Calculated properties

SevenNet-l3i5 (machine-learned potential) predicts that Pb3CdTe2S2 [Pmmm] (remark: doubtful: the cell and its end members may not have kept one structure) has a formation energy referenced to the Pmmm phases of Pb3CdS4 and Pb3CdTe4 of 91.88 meV/atom.